When an F atom (in C4F5; bonded to C; F-C 1.31 Å; one of 2 alike) of reacted hexafluorobutadiene (split into F (on Hf) and C4F5 (on O)) on hydroxylated m-HfO2(-111) with 2.3 terminal OH, 2.3 bridging OH and 2.3 H2O per nm² (at a coverage of 0.76/nm²) is calculated with r²SCAN+rVV10 (remark: other products may be lower), the height z (z = 0 at the top heavy atom of the adsorbate-free surface) is 5.0 Å.